Simulation summary

Q: What does DFT-PBEsol give for rhombohedral HfZn3Ga3 (R-3m)?
A: The near-Fermi-level density of states (DOS, window half-width ≈ 0.4 eV) is 0.283 states/eV per atom.

Task: estimate the HSE12 result for a two-dimensional crystal of monoclinic ScHfTe4 (P2/m) (2-layer).
Answer: calculated band gap 0.00 eV

Task: estimate the DFT-PBEsol result for monoclinic NbAu5 (P2/m).
Answer: near-Fermi-level density of states (DOS, window half-width ≈ 0.4 eV) 0.779 states/eV per atom, polycrystalline shear modulus in the Voigt-Reuss-Hill approximation 35.29 GPa, isotropic Young's modulus in the Voigt–Reuss–Hill (VRH) scheme 99.36 GPa, Voigt-Reuss-Hill Poisson ratio ν_VRH 0.408, longitudinal acoustic velocity (polycrystalline average) 3.608 km/s and isotropic aggregate VS 1.424 km/s

Task: estimate the GAM result for Sc4V3FeO12 (P-1).
Answer: near-Fermi-level density of states (DOS, window half-width ≈ 0.4 eV) 0.609 states/eV per atom, degree of spin polarisation around EF 45.36 % and highest spin moment of any atom 3.787 Bohr magnetons

Task: estimate the DFT-HSE06 result for substitutional Ta on the Zr site in cubic Zr3Zn3N (Fd-3m) (1 out of 12).
Answer: substitution energy E_sub 0.74 eV

Q: What does DFT-HSE06 give for Co substituting for Ni in Y2NiZn (Fm-3m) (1 in 8)?
A: The near-Fermi-level density of states (DOS, window half-width ≈ 0.4 eV) is 0.535 states/eV per atom.

Task: estimate the DFT-r2SCAN result for a (010) slab of triclinic Ag5In2Sn2 (P-1) (thickness t = 10.2 Å).
Answer: surface formation energy 0.57 J/m2

Task: estimate the HISS result for monoclinic Y4Ir2Pd (C2/m).
Answer: calculated band gap 0.00 eV

Q: What does DFT-HSE06 give for monoclinic Ru3Ni2Cu (C2)?
A: The calculated band gap is 0.00 eV.

Q: What does WC give for a (001) slab of monoclinic BeP2 (C2/c) (thickness t = 11.2 Å) (remark: doubtful: it includes the strain energy of another functional's geometry)?
A: The surface formation energy is 1.48 J/m2.

Task: estimate the OFR2 result for substitutional Sn on the Zr site in hexagonal Zr2S (P63/mmc) (1 out of 16) (remark: doubtful: it includes the strain energy of another functional's geometry).
Answer: substitution energy E_sub 0.96 eV

Q: What does DFT-PBEsol give for Pr2SOTe (F222)?
A: The D_calc is 6.429 g/cc, the average nearest-neighbour interatomic distance is 2.730 Å, the mean O–neighbor distance (4 nearest neighbors) is 2.526 Å and the mean S–neighbor distance (4 nearest neighbors) is 2.526 Å.